## Ca1 Cl6 Mn1 (No. 148)
PET-OMat-S (machine-learned potential) results
lowest optical phonon at the zone centre (negative if imaginary): 80.14 cm⁻¹

## FeSCl7 (P1)
PET-OMat-S+D3(BJ) (machine-learned potential) results
lowest optical phonon at the zone centre (negative if imaginary): 35.08 cm⁻¹

## CBrN (P4/nmm)
r2SCAN+D3(BJ) results
lowest optical phonon at the zone centre (negative if imaginary): 61.19 cm⁻¹

## MgZrSe2 (P63/mmc)
PBEsol results
lowest optical phonon at the zone centre (negative if imaginary): 66.67 cm⁻¹

## CsCdIrCl6 (P312)
PBEsol results
lowest optical phonon at the zone centre (negative if imaginary): 41.96 cm⁻¹
mean electronic relative permittivity: 3.185
long-wavelength refractive index (mean over directions): 1.784
birefringence (extraordinary less ordinary index): -0.206

## trigonal Se (P3121), +4.5% uniaxial strain along [11-20], other dimensions held
MACE-MPA-0+D3(BJ) (machine-learned potential) results
lowest optical phonon at the zone centre (negative if imaginary): 74.32 cm⁻¹

## CsMgAlP2 (C2/m)
PBEsol results
lowest optical phonon at the zone centre (negative if imaginary): 38.53 cm⁻¹

## In1 O6 Sc1 Y2 (No. 148)
SevenNet-l3i5+D3(BJ) (machine-learned potential) results
lowest optical phonon at the zone centre (negative if imaginary): 151.9 cm⁻¹

## C₈H₆S₂ (No. 14), under +1.2% shear between [001] and [010]
r2SCAN+D3(BJ) results
lowest optical phonon at the zone centre (negative if imaginary): 35.97 cm⁻¹

## Al1 Ge4 Ni3 Y2 (No. 115)
MACE-MPA-0 (machine-learned potential) results
lowest optical phonon at the zone centre (negative if imaginary): 28.51 cm⁻¹

## MgZn4S3Se2 (R3m)
MACE-MPA-0 (machine-learned potential) results
lowest optical phonon at the zone centre (negative if imaginary): 39.69 cm⁻¹

## Ca2SnN2 (C2/m)
r2SCAN results
lowest optical phonon at the zone centre (negative if imaginary): -116.9 cm⁻¹

## Mo1 Nb7 (No. 123)
PBEsol results
lowest optical phonon at the zone centre (negative if imaginary): 32.04 cm⁻¹

## Al1 Cu1 Sc1 Se2 Te2 (No. 5)
PET-MAD-S 1.6 (machine-learned potential) results
lowest optical phonon at the zone centre (negative if imaginary): 45.17 cm⁻¹

## ordered Ge₀.₅Si₀.₅O₂ (No. 65)
PBEsol results
lowest optical phonon at the zone centre (negative if imaginary): 181.5 cm⁻¹
mean electronic relative permittivity: 3.886
long-wavelength refractive index (mean over directions): 1.971

## S1 Se2 Sn6 Te3 (No. 12)
PET-MAD-S 1.6 (machine-learned potential) results
lowest optical phonon at the zone centre (negative if imaginary): -51.53 cm⁻¹

## Al4 Cu3 Ni1 (No. 65)
MACE-MPA-0 (machine-learned potential) results
remark: doubtful: it relaxed to a cell whose proportions differ from the given one's by over 8%
lowest optical phonon at the zone centre (negative if imaginary): 89.08 cm⁻¹

## AgPb2GaS4 (Pmn21)
PET-MAD-S 1.6 (machine-learned potential) results
lowest optical phonon at the zone centre (negative if imaginary): 18.98 cm⁻¹

## ordered Mg₂Sn₀.₂₅Si₀.₇₅O₄ (No. 6)
rigid-ion Morse (force field) results
lowest optical phonon at the zone centre (negative if imaginary): 34.14 cm⁻¹

## Ag4 Cu1 In3 (No. 156)
PET-OMat-S (machine-learned potential) results
lowest optical phonon at the zone centre (negative if imaginary): 28.56 cm⁻¹

## Y2Ni2CGe2 (C2/m)
MACE-MPA-0 (machine-learned potential) results
lowest optical phonon at the zone centre (negative if imaginary): 80.95 cm⁻¹

## Cd1 I2 O2 Sn2 (No. 12)
rVV10 results
lowest optical phonon at the zone centre (negative if imaginary): 43.73 cm⁻¹

## Bi2 Ni1 O9 Sr3 (No. 164)
MACE-MPA-0 (machine-learned potential) results
lowest optical phonon at the zone centre (negative if imaginary): -159.3 cm⁻¹

## Co15 Fe4 Mn1 (No. 123)
PET-OMat-S (machine-learned potential) results
lowest optical phonon at the zone centre (negative if imaginary): 67.66 cm⁻¹

## Cr4 W1 (No. 87)
MACE-MPA-0 (machine-learned potential) results
lowest optical phonon at the zone centre (negative if imaginary): 140.7 cm⁻¹

## Li1 Ni1 Sc1 Si1 (No. 216)
LDA results
lowest optical phonon at the zone centre (negative if imaginary): 223.4 cm⁻¹

## SrAl2SnO6 (R32)
rigid-ion Morse (force field) results
lowest optical phonon at the zone centre (negative if imaginary): -171.4 cm⁻¹

## As1 B1 Hf1 Ti1 (No. 186)
PET-MAD-S 1.6 (machine-learned potential) results
lowest optical phonon at the zone centre (negative if imaginary): 85.80 cm⁻¹

## RuNi3Pt2 (P3m1)
PET-OMat-S (machine-learned potential) results
lowest optical phonon at the zone centre (negative if imaginary): 44.52 cm⁻¹

## S10 Sn1 Ti4 (No. 12)
PET-OMAD-S+D3(BJ) (machine-learned potential) results
lowest optical phonon at the zone centre (negative if imaginary): 52.86 cm⁻¹

## BaCuTiH6 (F-43m)
PET-OMat-S (machine-learned potential) results
lowest optical phonon at the zone centre (negative if imaginary): 120.1 cm⁻¹

## HfPt2 (I4/mmm)
SevenNet-0 (machine-learned potential) results
lowest optical phonon at the zone centre (negative if imaginary): 73.66 cm⁻¹